DFT results

## Mn3Co in P63/mmc, #194, Ni(Mn), 1 in 18
LDA results
remark: doubtful: it includes the strain energy of another functional's geometry
substitution energy E_sub: 0.2 eV

## Y2Zn4GaAl3 in P-4m2, #115, Hg(Ga), 1 in 4
MACE-MPA-0 (machine-learned potential) results
substitution energy E_sub: 0.5 eV

## Ca3Cu8Ga3 in P-1, #2, Hf(Ca) (15-fold site), 1 in 6
r2SCAN+SOC results
remark: doubtful: it includes the strain energy of another functional's geometry
substitution energy E_sub: -0.2 eV

## CoAgAl2 in I-4m2, #119, Cu(Co), 1 in 9
HSE06 results
remark: doubtful: it includes the strain energy of another functional's geometry
substitution energy E_sub: -0.6 eV

## chalcopyrite silver indium selenide, Tl(In), 1 in 8
WC results
remark: doubtful: it includes the strain energy of another functional's geometry
substitution energy E_sub: 0.9 eV

## 3R β-CuCNS in R3m, #160, Sb(S), 1 in 8
r2SCAN+D3(BJ) results
substitution energy E_sub: 2.0 eV

## mitrofanovite Pt3Te4 in R-3m, #166, Re(Pt) (next to 3 Pt and 3 Te), 1 in 12
PET-MAD-S 1.6 (machine-learned potential) results
substitution energy E_sub: 2.5 eV

## Sc4Pd2NiZn in R-3m, #166, Cd(Zn), 1 in 4
MACE-MPA-0 (machine-learned potential) results
substitution energy E_sub: 0.3 eV

## Mg2CdHgSe4 in I-42m, #121, Bi(Hg), 1 in 4
SevenNet-l3i5 (machine-learned potential) results
substitution energy E_sub: 0.3 eV

## BeHgS2 in P-4m2, #115, In(Hg), 1 in 8
PET-OMat-S (machine-learned potential) results
substitution energy E_sub: -0.5 eV

## La4MnOS6 in P63mc, N substituting for O, 1 in 4
HSE06 results
remark: not the ground state; doubtful: it includes the strain energy of another functional's geometry
substitution energy E_sub: 5.6 eV

## Cu3In in C2/m, #12, Al(In), 1 in 8
LDA results
remark: doubtful: it includes the strain energy of another functional's geometry
substitution energy E_sub: -0.9 eV

## rock-salt TaC in Fm-3m, Zn substituting for Ta, 1 in 27
HSE06 results
substitution energy E_sub: 3.7 eV

## Ni5Sb2 in P-1, #2, Sn(Sb) (10-fold site), 1 in 8
r2SCAN results
substitution energy E_sub: 0.0 eV

## Zr2S in P-3m1, #164, Te(S), 1 in 9
HSE06 results
substitution energy E_sub: 3.1 eV

## Hf6CuZn5 in C2/m, Au substituting for Zn (site 1 of 3), 1 in 10
LDA results
remark: doubtful: it includes the strain energy of another functional's geometry
substitution energy E_sub: -0.4 eV